Simulation summary

AgZnGe (F-43m) by r²SCAN -> density of electronic states g(E) within roughly 0.2 eV on either side of the Fermi level 0.320 states/eV per atom, mean carrier speed at the Fermi energy 11.05 10⁵ m/s, Drude plasma energy ħω_p averaged over directions 7.583 eV, directionally averaged resistivity–mean free path product 9.944 10⁻¹⁶ Ω m²
MgHg3SeTe3 (R3m) by PBE0 -> calculated lowest direct bandgap 0.732 eV
CdSn3O4 (Amm2) by r²SCAN+rVV10 -> lowest zone-center optical phonon frequency (negative if imaginary) 74.41 cm-1
ZrAu2In (Pmmm) by PBEsol -> bulk modulus 115 GPa
akimotoite (MgSiO3) (R-3), -1.5% uniaxial strain along [1-100] by HSE06 -> calculated lowest direct bandgap 8.344 eV; vs expt.: unstrained MgSiO3 (enstatite, Pbca): band gap = 8.8 eV (300 K, normal-incidence specular reflectance)
rutile SnO2 (P42/mnm), +2% biaxial strain in the (100) plane by HSE06 (remark: without LO-TO splitting) -> ω_max(Γ) 759 cm-1; vs expt.: unstrained SnO2 (rutile, P42/mnm): highest zone-centre phonon = 776 cm⁻¹ (single crystal, B2g, Raman)
GeGaAsSe (P3m1) by rev-vdW-DF2 (remark: doubtful: the gap is so narrow that the bands may be inverted) -> CBM effective mass 0.21 m_e
CaAg4Sb2 (R-3m) by MACE-MPA-0 (machine-learned potential) -> G_VRH 11.26 GPa, aggregate Young's modulus Y (VRH) 31.39 GPa, C11 90.13 GPa, C12 50.07 GPa, C13 26.55 GPa, C33 69.63 GPa